Tl₂PaNp₂Se₆ (C2/m) / r2SCAN+rVV10 / me*[010]: 1.7 m0 / a-axis electron effective mass: 2.1 m0